Calculated properties

With PET-MAD-S 1.6+D3(BJ) (machine-learned potential), we obtain for monoclinic InAl3As3Sb (space group Cm, no. 8) a K0 of 61 GPa.